Computed values

Task: estimate the r2SCAN meta-GGA result for a (116) slab of Cu3Pt4Mn (I4/mmm).
Answer: surface energy 1.83 J/m2

Task: estimate the r2SCAN meta-GGA result for the (121) surface of Mg8PdPt2 (Immm).
Answer: surface energy 1.02 J/m2

Task: estimate the r²SCAN+rVV10 result for a (102) slab of chalcopyrite copper thiogallate (I-42d).
Answer: surface energy 0.77 J/m2

Task: estimate the r2SCAN meta-GGA result for a (103) slab of AgCu7 (P4/mmm) (remark: perhaps lowered by a distortion).
Answer: surface energy 1.49 J/m2

Q: What does r2SCAN meta-GGA give for a (111) slab of Zr2Hf2O (C2/m)?
A: The surface energy is 1.81 J/m2.

Task: estimate the DFT (PBEsol) result for a (001) slab of Ru2ZrY (P4/mmm).
Answer: surface energy 2.10 J/m2

Q: What does r2SCAN meta-GGA give for the (111) surface of Ba7SrZn16O24 (Fmmm)?
A: The surface energy is 0.91 J/m2.

Q: What does r2SCAN meta-GGA give for a (001) slab of SnTi15Sr8Ba8O48 (I4mm) (remark: may be polar)?
A: The surface energy is 1.37 J/m2.

Task: estimate the r2SCAN meta-GGA result for a (111) slab of AlCu4Sc (Cmmm).
Answer: surface energy 1.74 J/m2

Task: estimate the r2SCAN meta-GGA result for a (0001) slab of AlBiTeO6 (P312) (remark: may be polar).
Answer: surface energy 2.36 J/m2

Task: estimate the DFT (PBEsol) result for a (210) slab of MoTi4Te4 (I4/m).
Answer: surface energy 0.57 J/m2

Q: What does r2SCAN meta-GGA give for a (10-13) slab of BeHfB (P63/mmc)?
A: The surface energy is 2.92 J/m2.

Task: estimate the r2SCAN meta-GGA result for a (110) slab of thortveitite-type scandium digermanate (C2/m).
Answer: surface energy 0.97 J/m2

Q: What does r²SCAN+rVV10 give for a (103) slab of CuRuSc2 (P4/mmm)?
A: The surface energy is 1.91 J/m2.

Q: What does r²SCAN+U give for the (110) surface of NiAs2O4 (P42/mbc)?
A: The surface energy is 0.36 J/m2.

Task: estimate the r²SCAN+rVV10 result for a (100) slab of HfCu2Se3 (C2/m).
Answer: surface energy 0.47 J/m2